DFT results

With a fit to the RPA's screening (on r2SCAN's bands), we obtain for C4N5S3 in P2_1/c an inverse range of the screening of 1.26 Å⁻¹.

Calculations on La2Mn3ZnGe4 in P-4m2 with DFT (r2SCAN) yield a density of 6.73 g/cm³, an energy above competing phases of -3 meV/atom, a cohesive energy of 4.08 eV/atom and a states at Fermi level of 0.26 per eV per atom.

Calculations on HoFe3Ge2 in Pnma with DFT (r2SCAN) (remark: 4f moments left out) yield a largest atomic moment of 2.78 μB, a magnetisation of 0.96 T, a size of the spin polarisation at Fermi level of 3 % and a lead of parallel spins over the best other order of 8 meV per magnetic atom.

Calculations on half-Heusler LaPtBi with DFT (PBEsol) yield a volume of 27 Å³ per atom.